Calculations on a C atom (in C11H10Co2O5; bonded to O and Co; one of 4 alike) of the adsorbed product of the step CCTBA → CO* + C11H10Co2O5* (CCTBA dissociates at its Co-C bond) on clean (-111)-oriented monoclinic HfO2 surface (0.76 nm⁻² coverage) with HSE06 ΔSCF on r²SCAN+rVV10 geometries (remark: its lab check passed, but had no case like this; the product may have lower forms; less sure, as electrons probably drifted into a level that the hole pulls down) yield a core-level C 1s binding energy (from the vacuum level of the adsorbate-free surface, calibrated to one measured line) of 292.95 eV.
With r²SCAN ΔSCF on r²SCAN+rVV10 geometries, we obtain for a C atom (bonded to 2 H, O and C; C-O 1.41 Å, C-C 1.52 Å; one of 3 alike) of intact adsorbed Ti(OEt)4 on α-Al2O3 (0001) (hydroxylated, bridging OH: 15.3 nm⁻²) (0.73 nm⁻² coverage) (remark: its lab check passed, but had no case like this) a core-level C 1s binding energy (from the vacuum level of the adsorbate-free surface, calibrated to one measured line) of 291.08 eV.
Calculations on a C atom (in C10H26MoN3O; bonded to N and 3 C; one of 2 alike) of the adsorbed product of the step O-Mo(NtBu)2(NMe2)* + H2O → O-Mo(NtBu)(NHtBu)(NMe2)(OH)* (earlier: Mo(NtBu)2(NMe2)2 binds at O-H and loses NMe2 as HNMe2) on (101) surface of α-cristobalite SiO2 with a single-silanol density of 4.9 nm⁻² (0.61 nm⁻² coverage) with r²SCAN ΔSCF on r²SCAN+rVV10 geometries (remark: its lab check passed, but had no case like this; the product may have lower forms) yield a core-level C 1s binding energy (from the vacuum level of the adsorbate-free surface, calibrated to one measured line) of 291.69 eV.
With HSE06 ΔSCF on r²SCAN+rVV10 geometries, we obtain for a C atom (in C9H21O3Ti; bonded to 3 H and C; one of 6 alike) of the adsorbed product of the step O-H* + Ti(OiPr)4 → O-Ti(OiPr)3* + iPrOH on hydroxylated wurtzite ZnO(10-10) with 3.0 on-top OH, 3.0 μ-OH and 3.0 H2O per square nanometre (0.75 nm⁻² coverage) (remark: its lab check passed, but had no case like this; the product may have lower forms) a core-level C 1s binding energy (from the vacuum level of the adsorbate-free surface, calibrated to one measured line) of 289.69 eV.
Calculations on a C atom (bonded to H, 2 C and Mo; C-C 1.47 to 1.48 Å, C-Mo 2.23 Å) of intact adsorbed Mo(C6H6)2 on clean Ru(0001) surface (0.99 nm⁻² coverage) with PBEsol ΔSCF on r²SCAN+rVV10 geometries (remark: its lab check passed, but had no case like this; partly dissociated, with a bond stretched by over 18%; at best metastable, as a reacted form is lower) yield a core-level C 1s binding energy (from the Fermi level, calibrated to one measured line) of 283.84 eV.